First-principles data

Crystal, Symmetry, System, Theory, Remark, Largest spin moment on one atom [μB]
strontium chromium manganese fluoride SrCrMn2F8, Cmmm, -, r2SCAN+rVV10, not the ground state, 4.418
BiMnO3, Pnma, "(001) surface, 5.4 Å film", r²SCAN, -, 3.343